Simulation summary

Br5Cs2Ni(1 0 0) slab (I4mm, #107), 11.3 Å film
functional: DFT-PBEsol
net magnetic moment: 0.12 μB/atom

Co2Pd2Ni (R3m)
functional: DFT-HSE06
remark: doubtful: the run may have ended in a false, metastable or unconverged electronic or spin state
net magnetic moment: 1.06 μB/atom

CoCu2Pt(1 0 0) slab (I4/mmm, #139), 3.6 Å film
functional: AM05
net magnetic moment: 0.60 μB/atom

AuRbSe3U(1 1 0) slab (Cmcm, #63), 4.0 Å film
functional: DFT-r2SCAN
net magnetic moment: 0.33 μB/atom

Fe3VZr2(10-10) slab (P6_3/mmc, #194), 8.7 Å film
functional: DFT-r2SCAN
remark: doubtful
net magnetic moment: 0.70 μB/atom

CoNiPd(1 0 0) slab (C2/m, #12), 15.9 Å film
functional: DFT-r2SCAN
net magnetic moment: 1.04 μB/atom

rocksalt gadolinium phosphide(0 0 1) slab, 11.3 Å film
functional: DFT-HSE06
net magnetic moment: 3.50 μB/atom

Fe8Mn (I4/mmm, #139)
functional: DFT-r2SCAN
net magnetic moment: 2.12 μB/atom

AlCu4Sc5, thin (101)-oriented layer, about 13 Å thick ({510} on the underlying cubic axes), with Pd for the outermost Cu
functional: DFT-r2SCAN
net magnetic moment: 0.07 μB/atom

IOPu (P4/nmm, #129)
functional: DFT (LDA)
net magnetic moment: 1.67 μB/atom

O6Ta2V(11-20) slab (P-31m, #162), 5.2 Å film
functional: HSE12s
net magnetic moment: 0.33 μB/atom

LiO6Si2Ti(0 0 1) slab (C2/c, #15), 5.0 Å film
functional: r2SCAN+D3(BJ)
net magnetic moment: 0.10 μB/atom

Ga2Tb (P6/mmm, #191)
functional: HISS
net magnetic moment: 2.08 μB/atom

DyNi2Si2(1 0 0) slab (I4/mmm, #139), 3.9 Å film
functional: DFT-r2SCAN
remark: doubtful: the cell isn't fully relaxed
net magnetic moment: 0.99 μB/atom

Co2Ni5Pt2(1 0 0) slab (C2/m, #12), 10.2 Å film
functional: WC
net magnetic moment: 0.91 μB/atom

Mn2SbTi(1 1 0) slab (Fm-3m, #225), 4.2 Å film
functional: DFT-PBEsol
remark: doubtful
net magnetic moment: 0.78 μB/atom

CoSb2O3Br2 (P-1)
functional: LDA+U
remark: not the ground state
net magnetic moment: 0.38 μB/atom

F6Mn2Sr(10-11) slab (P-31m, #162), 10.5 Å film
functional: r2SCAN+rVV10
net magnetic moment: 1.11 μB/atom

Fe2Pd6Ag (C2/m)
functional: DFT (LDA)
net magnetic moment: 0.87 μB/atom

chromium sulfide chloride (P3m1, #156), nanosheet, 1 layer
functional: HLE17
net magnetic moment: 1.00 μB/atom

Mn2ZnGa (Fm-3m), (110) surface, 6.2 Å film
functional: r2SCAN+rVV10
net magnetic moment: 2.01 μB/atom

SnTi2V, thin (110)-oriented layer, about 12 Å thick (on the ordered crystal's own axes), with Si for the outermost Sn
functional: DFT-r2SCAN
remark: doubtful: the cells may be in different spin or electronic states, so their differences needn't come from the stated change
net magnetic moment: 0.43 μB/atom

Co3Zn(11-20) slab (P-6m2, #187), 3.8 Å film
functional: DFT-PBEsol
net magnetic moment: 1.22 μB/atom

NiWO4 (P21/c), (001) surface, 5.0 Å film
functional: HSEsol
net magnetic moment: 0.33 μB/atom